Crystal	Theory	Interface energy [J/m²]
YZn3 on AlSb(110)	DFT-r2SCAN	0.35